[PET-OMat-S (machine-learned potential)] SrFe2PAs (I4mm), neutral strontium vacancy, 25-atom supercell, elemental reference states: defect formation energy = 2.61 eV
[HSE06] Sr2Ni4SnSb3 (P-4m2), neutral Sn-on-Ni antisite (site 1 of 3), 30-atom cell, from the pure elements (remark: doubtful: it includes the strain energy of another functional's geometry): defect formation energy = 1.25 eV